Calculated properties

AcZn2PAsN3 in Cm, no. 8 by r2SCAN meta-GGA (remark: doubtful: the cell and its end members may not have kept one structure) → energy of mixing from AcZn2PN4 and AcZn2PAs4 in the I-42m structure 34.50 meV/atom